Simulation summary

Ni6ZnGa8 (No. 148) / r2SCAN (remark: +1.26 eV on another face) / E_ads(H) − E_ads(CO) (r²SCAN): 1.05 eV
Ho3Te2 (No. 62) / r2SCAN (remark: +1.63 eV on another face) / E_ads(H) − E_ads(CO) (r²SCAN): 2.31 eV
BaPdSn3 (No. 107) / r2SCAN (remark: +0.84 eV on another face) / E_ads(H) − E_ads(CO) (r²SCAN): 1.07 eV
Zr5Pt3 (No. 193) / r2SCAN (remark: +2.52 eV on another face) / E_ads(H) − E_ads(CO) (r²SCAN): 1.71 eV